DFT results

magnesium hexafluorostannate in #123 (P4/mmm ordering, 67% unlike pairs) was studied in r2SCAN, where its density equals 3.437 g/cm³ and its mean distance to the nearest neighbour equals 1.962 Å.
Within HSE06, Ca2ZrO2Se2 in #139 is found to have a density of 4.477 g/cm³, a mean distance to the nearest neighbour of 2.484 Å, a lattice constant a of 4.129 Å, a lattice constant c of 15.72 Å and a mean distance from the Ca site to its 9 nearest neighbours of 2.967 Å.
Ba6Zn2GaIn3 in Immm was studied in r2SCAN, where its density equals 5.165 g/cm³, its mean distance to the nearest neighbour equals 3.613 Å and its mean distance from the Ga site to its 8 nearest neighbours equals 3.626 Å.
Within HSE06+D3, mercurous fluoride in #139 is found to have a density of 9.496 g/cm³, a mean distance to the nearest neighbour of 2.143 Å, a lattice constant a of 3.745 Å, a lattice constant c of 10.96 Å and a mean distance from the F site to its first shell of neighbours of 2.143 Å. In experiments on HgF (I4/mmm), the density is 8.73 g/cm³ (given as specific gravity) and a = 3.66, c = 10.9 Å (calomel type (D3_1)).